{"formula": "Bi1 Nb1 Te4", "sg": "Imma, #74", "case": "(110)-oriented surface, 8.5 Å thick", "xc": "HSE", "theoretical band-gap energy [eV]": 0.00}
{"formula": "Ti2CN", "sg": "R-3m", "case": "neutral H interstitial, 28-atom cell, from the pure elements", "xc": "r²SCAN", "remark": "doubtful: it includes the strain energy of another functional's geometry", "formation energy [eV]": 1.78}
{"formula": "Fe2 Mn1", "sg": "I4/mmm, #139", "case": "(001)-oriented surface, 10.6 Å thick", "xc": "r²SCAN", "magnetization M [μB/atom]": 2.82}
{"formula": "MoAg", "sg": "P21/m", "case": "Ti substituting for Mo, 1 in 16", "xc": "GGA-PBEsol", "ΔE_sub [eV]": -0.76}
{"formula": "Cs2CdF4", "sg": "I4/mmm", "xc": "HSE", "theoretical minimum vertical band gap [eV]": 6.741}
{"formula": "berndtite (tin disulfide)", "sg": "P-3m1, #164", "case": "antimony on the tin site, 1 out of 9", "xc": "PBE+D3(BJ)", "remark": "doubtful", "cell spin magnetic moment [μ_B]": 0.480, "maximum local spin moment [μ_B]": 0.072}
{"formula": "Al1 Ga2 In2 P5", "sg": "R3m, #160", "xc": "LDA", "remark": "doubtful: it includes the strain energy of another functional's geometry", "formation energy [eV per atom]": -0.35}
{"formula": "Al1 B2 Ga1 N4", "sg": "P3m1, #156", "case": "(11-20)-oriented surface, 4.3 Å thick", "xc": "AM05", "electron affinity [eV]": 3.33}
{"formula": "Fe2 Ga1 N3", "sg": "Imm2, #44", "case": "(010)-oriented surface, 14.2 Å thick", "xc": "GGA-PBE", "remark": "doubtful", "γ_surf [J m-2]": 1.38}
{"formula": "stishovite (silica)", "case": "(110)-oriented surface, 12.0 Å thick", "xc": "GGA-PBE", "mean nearest-neighbour distance [Å]": 1.740, "slab thickness between the outermost nuclei [Å]": 11.44, "shortest interatomic distance [Å]": 1.679}
{"formula": "Ga2 S1 Te1", "case": "two-dimensional crystal", "xc": "PBE+D3(BJ)", "remark": "doubtful", "electron affinity [eV]": 4.61}
{"formula": "orthorhombic palladium monogermanide", "case": "(010)-oriented surface, 7.1 Å thick", "xc": "r²SCAN", "γ_surf [J m-2]": 1.23}
{"formula": "Cd3 S3 Se1 Zn1", "sg": "Pmm2, #25", "xc": "PET-OMat-S+D3(BJ) (machine-learned potential)", "Hill shear modulus [GPa]": 18.80, "VRH Young's modulus [GPa]": 51.03, "Cd3ZnSe4–Cd3ZnS4 mixing energy (Pmm2 endmembers as reference) [meV per atom]": 1.403}
{"formula": "S1 Se1 W1", "sg": "P3m1, #156", "case": "arsenic on the selenium site (site 2 of 4), 8.33% As-doped", "xc": "r²SCAN+D3(BJ)", "a [Å]": 3.236, "lattice constant c [Å]": 25.29, "avg. dopant–NN distance (3 neighbors) [Å]": 2.521, "volumetric strain based on volume per atom [%]": -0.506}
{"formula": "Pb1 Pd2 Y2", "sg": "P4/mbm, #127", "case": "neutral lead monovacancy, 30-atom cell, chemical potentials of the pure elements", "xc": "r²SCAN", "formation energy [eV]": 2.30}
{"formula": "Cd5 S1 Se4", "sg": "R3m, #160", "case": "(11-20)-oriented surface, 6.5 Å thick", "xc": "RPBE", "electron affinity [eV]": 3.84}